Computed values

When the (001) surface of MgHf2O5 (Cmcm) (10.4 Å film) is calculated with LDA (remark: doubtful: it includes the strain energy of another functional's geometry), the specific surface energy is 2.13 J m-2.

We ran PET-MAD-S 1.6 (machine-learned potential) on the (112̄0) surface plane of wurtzite zinc telluride (P6₃mc, #186) (4.3 Å slab) and found that its specific surface energy is 0.28 J m-2. As measured, ZnTe (F-43m) has a surface energy of 0.56 J/m² ((110) face, fracture energy, fracture experiments).

We ran r2SCAN on the (112̄0) surface plane of CaZn₂Sb₂ (P3̄m1, #164) (4.4 Å slab) (remark: doubtful: it includes the strain energy of another functional's geometry) and found that its specific surface energy is 0.48 J m-2.

When the (100) surface plane of AlGa₂N₃ (Imm2, #44) (4.7 Å slab) is calculated with PBE (remark: doubtful: it includes the strain energy of another functional's geometry), the specific surface energy is 2.09 J m-2.